Q: What does PET-OMat-S+D3(BJ) (machine-learned potential) give for Bi6Se4S2Te3 in P-1, no. 2?
A: The heat of formation is -0.32 eV/atom.

Task: estimate the HISS result for the (001) surface of MgScPt in Pnma (16.5 Å film).
Answer: electronic density of states near the Fermi level (within about 0.2 eV) 0.448 states/eV per atom

Q: What does LAK give for V2Sc2O7 in C2/m, no. 12?
A: The largest local magnetic moment (spin contribution) is 1.040 μ_B.

Task: estimate the optB88-vdW result for a neutral In vacancy (site 2 of 7) in In7P5Sb2 in R3m (42-atom cell, from the pure elements) (remark: doubtful: it includes the strain energy of another functional's geometry).
Answer: ΔE_f 3.47 eV

Q: What does TM give for CoRuNiGa3 in I4/mmm?
A: The electronic density of states near the Fermi level (within about 0.4 eV) is 0.344 states/eV per atom.

Task: estimate the PBEsol result for the Mg4CaBa5(101) surface in P4/mmm, no. 123 (t_film = 12.6 Å).
Answer: calculated bandgap 0.00 eV

Q: What does r2SCAN give for a bismuth substitutional on iron (BiFe) in L10 FeNi in P4/mmm, no. 123 (site fraction 1/16)?
A: The ΔE_sub is 2.16 eV.

Q: What does r2SCAN give for MnCu2GeTe4 in Fmm2, no. 42?
A: The magnetic moment per atom is 0.62 μB per atom.

Q: What does r2SCAN+SOC give for the Al2Y6N(111) surface in Fm-3m, no. 225 (t_film = 5.5 Å)?
A: The work function is 3.71 eV.

Q: What does PBEsol give for neutral antisite vanadium on the zirconium sublattice (site 1 of 2) in VTi2Zr2N5 in I4mm, no. 107 (relative to the pure elements, supercell of 50 atoms)?
A: The ΔE_f is 1.29 eV.

Task: estimate the r2SCAN result for Hf6YLa7 in Amm2, no. 38.
Answer: electronic density of states near the Fermi level (within about 0.4 eV) 1.245 states/eV per atom and Y4Hf3–La4Hf3 mixing energy (I4/mmm endmembers as reference) -1.162 meV atom⁻¹

Q: What does PBEsol give for a sodium substitutional on magnesium (NaMg) (site 2 of 2) in BiMgO3 in R3, no. 146 (site fraction 1/8)?
A: The total spin moment per cell is 1 μ_B and the largest local magnetic moment (spin contribution) is 0.159 μ_B.